First-principles data

a single interstitial Ir atom in a-Si3N4 (charge +1 e, most stable site in each amorphous cell, cell-averaged) was studied in r2SCAN meta-GGA (remark: this method missed its lab check; a learned potential made the glass; the guest binds to a flaw of the glass in some cells), where its shortest Ir–X distance (X = any atom) equals 2.03 angstrom. Within r2SCAN meta-GGA, one Ir interstitial in FSG (SiOF) with 7% F (charge +3 e, most stable site in each amorphous cell, cell-averaged) (remark: this method missed its lab check; the glass is a bond-switching model) is found to have a shortest Ir–X distance (X = any atom) of 2.05 angstrom. Within r2SCAN meta-GGA, a single interstitial Ir atom in a-Al2O3 (charge +1 e, most stable site in each amorphous cell, cell-averaged) (remark: this method missed its lab check; a learned potential made the glass) is found to have a shortest Ir–X distance (X = any atom) of 2.05 angstrom. Ir interstitial in carbon-doped oxide (SiCOH) with CH3:Si = 2:3 (charge +2 e, most stable site in each amorphous cell, cell-averaged) was studied in r2SCAN meta-GGA (remark: this method missed its lab check; the glass is a bond-switching model), where its shortest Ir–X distance (X = any atom) equals 1.74 angstrom. Within r2SCAN meta-GGA, Ir solute atom at an Zr lattice site near the I2 SF on (0001) of hexagonal Zr (P6_3/mmc, No. 194) is found to have a distance between iridium and its closest atom, for Ir on the site nearest the fault plane of 2.7 angstrom, a distance between Ir and its closest neighboring atom, far from the fault of 2.878 angstrom and a ΔV_rel at a site remote from the fault plane of -13.7 Å³. Al-site Ir at the energy barrier top for 1/6[11-2] shear on (111) in cubic Al (Fm-3m, No. 225) was studied in r2SCAN meta-GGA, where its distance between iridium and its closest atom, for Ir on the site nearest the fault plane equals 2.632 angstrom, its distance between Ir and its closest neighboring atom, far from the fault equals 2.749 angstrom and its ΔV_rel at a site remote from the fault plane equals -7.3 Å³. Substitutional Ir (Mo site) at the 1/2⟨111⟩ dislocation of edge character in cubic Mo (Im-3m, No. 229) (1/2⟨111⟩(110) slip system, dislocation line along ⟨112⟩, one defect every 7.7 Å along the dislocation) was studied in DFT (PBEsol), where its shortest interatomic distance to Ir at the core equals 2.5 angstrom, its net charge of Ir at the dislocation core from Löwdin population analysis equals 0.25 e, its distance of the lowest-energy site from the dislocation core centre equals 0.7 angstrom and its ΔV/V (Voronoi) of its most favorable site in the clean core equals -3.3 %.